First-principles data

Zr6RhAl2 (P-62m); DFT (r2SCAN); states at the Fermi level: 1.12 per eV per atom
GaZn14Mg (Amm2, No. 38); DFT (r2SCAN); states at the Fermi level: 0.23 per eV per atom